DFT results

KO2Cl (space group C2/c) / GGA-PBEsol / electron effective mass 1.88 mₑ
Pb5Te3SSe (space group Cm) / GGA-PBEsol (remark: doubtful) / electron effective mass 0.12 mₑ
Tl2SrPbBr6 (space group R3) / r²SCAN / electron effective mass 1.02 mₑ
K2TlAsBr6 (space group R3) / DFT-LDA / electron effective mass 0.40 mₑ